substrate-free HfO2 film with a thickness of 4 cation layers, cut parallel to the (001) plane of the polar Pca21 crystal, polar axis c, with 2 H2O taken up on each face and 1 × (H⁺ taken off on the positive face and H⁺ added on the negative face) per 26 Å² cell / HSE06 on r2SCAN+rVV10 geometries (remark: not checked against measurements; sensitive to the arrangement of H; the k-mesh can miss a band edge) / electron affinity E_vac − E_C (bulk E_C, surface with positive bound polarization charge): 0.68 eV / electron affinity from the bulk CBM at the negative polar surface: 0.04 eV
vacuum-separated Hf0.5Zr0.5O2 (110) slab containing 6 cation planes and constructed from the tetragonal structure (space group P42/nmc), indexed on a 3.6 × 3.6 × 5.2 Å cell, Hf and Zr in alternate planes, with 1 × (O added as a peroxide) on each face per 26 Å² cell / HSE06 on r2SCAN+rVV10 geometries (remark: not checked against measurements; it may have no barrier to the lower form; only metastable; the k-mesh can miss a band edge) / electron affinity E_ea of the termination with the higher vacuum energy, using the bulk conduction band edge: 2.80 eV / bulk-based EA of the surface with the lower E_vac: 2.71 eV
slab model of the monoclinic ZrO2 (011) surface (P21/c, free-standing, 8 cation layers), with 3 × (O replaced by NH) on each face per 38 Å² cell / one-shot HSE06 on r2SCAN+rVV10 orbitals and geometries (remark: not checked against measurements; sensitive to the arrangement of H; the k-mesh can miss a band edge) / electron affinity E_vac − E_C (bulk E_C, avg. of both faces): 1.08 eV